HSE06 on r2SCAN geometries (VASP) run on SiC (P63mc), Zr on Si's site at the stacking fault (4,1) on (0001), 4H polytype, Zhdanov numbers counted towards the Si face, charge 0, relative to its cubic site in the bulk (remark: not checked against measurements) finished: site energy ΔE in a cubic stacking environment, 0.3 Å from the centre of the planar defect towards the cation-terminated face = 0.226 eV, relative energy of the site in a cubic-stacked layer 2.2 Å from the fault centre towards the anion-terminated face = 0.238 eV, relative energy of the site in a cubic-stacked layer 4.7 Å from the fault centre towards the anion-terminated face = 0.012 eV
r2SCAN (VASP) run on gallium monoarsenide (GaAs) (F-43m, No. 216), H interstitial at the (111) coherent twin boundary, a rotation twin, charge +1, relative to its lowest site in the bulk on the polar fault's lower-energy side (remark: not checked against measurements; uncertain by about 0.005 eV from the potential step across the fault) finished: site energy at 4.9 Å from the fault center toward the cation face, next to 1 As = 0.004 eV, E_site (5.9 Å from the fault midplane toward the anion face, neighbors: 1 As) = 0.519 eV